At the isotropic Eliashberg theory in r2SCAN level, BaIr₂BP (P4/nmm, #129) shows a superconducting critical temperature T_c from the isotropic Eliashberg equations of 3.6 K. When Th2Al (I4/mcm) is measured, the superconducting temperature is 0.1 K (C16 (Al2Cu type)). At the isotropic Eliashberg theory in PBEsol level, Th₂Al (I4/mcm, #140) shows a superconducting critical temperature T_c from the isotropic Eliashberg equations of 1.2 K. According to isotropic Eliashberg theory in PBEsol, Ac₂Rh₃Zn (R3̄m, #166) has a superconducting critical temperature T_c from the isotropic Eliashberg equations of 0.3 K. At the isotropic Eliashberg theory in r2SCAN level, Cu₃Tl₂Al₈Pb₂ (I4/mmm, #139) shows a superconducting critical temperature T_c from the isotropic Eliashberg equations of 1.6 K. At the isotropic Eliashberg theory in PBEsol level, La₃Lu (Pm3̄m, #221) shows a superconducting critical temperature T_c from the isotropic Eliashberg equations of 4.8 K. According to isotropic Eliashberg theory in PBEsol, TiPt₈ (I4/mmm, #139) has a superconducting critical temperature T_c from the isotropic Eliashberg equations of 0.0 K. According to isotropic Eliashberg theory in PBEsol, MgIn₂ (I4/mmm, #139) has a superconducting critical temperature T_c from the isotropic Eliashberg equations of 2.0 K. According to isotropic Eliashberg theory in PBEsol, SrPtH₃ (I4/mcm, #140) has a superconducting critical temperature T_c from the isotropic Eliashberg equations of 0.9 K. According to isotropic Eliashberg theory in PBEsol, Ag₅AlO₂ (P3̄m1, #164) has a superconducting critical temperature T_c from the isotropic Eliashberg equations of 0.0 K. According to isotropic Eliashberg theory in r2SCAN, Ca₃InN (Pm3̄m, #221) has a superconducting critical temperature T_c from the isotropic Eliashberg equations of 0.0 K. According to isotropic Eliashberg theory in PBEsol, Sr₂PtGa (R3m, #160) has a superconducting critical temperature T_c from the isotropic Eliashberg equations of 0.1 K. At the isotropic Eliashberg theory in PBEsol level, PbInTe₂ (R3̄m, #166) shows a superconducting critical temperature T_c from the isotropic Eliashberg equations of 3.3 K.